Simulation summary

Formula, Symmetry, Case, Functional, Result
AgAcSeO6, "P312, No. 149", -, rMS-RPBEl, E_form -1.04 eV/atom
AgTa, "Pm-3m, No. 221", same cell size and shape as TaRu, OFR2, density of states N(E) averaged over approximately EF ± 0.2 eV 0.584 states/eV per atom; ⟨vF⟩ 3.569 10⁵ m/s
Au6LaSi2, "P4/mmm, No. 123", -0.8% isotropic strain within the (001) plane, HSE06, density of states N(E) averaged over approximately EF ± 0.2 eV 0.313 states/eV per atom; total energy per atom referenced to zero strain 0.312 meV atom⁻¹; average of the two in-plane principal stresses (tension taken as positive) -0.346 GPa
MgPbSSe, R3m, -, GLLB-SC, directional harmonic mean hole mass ⟨1/mh*⟩⁻¹ 0.346 m₀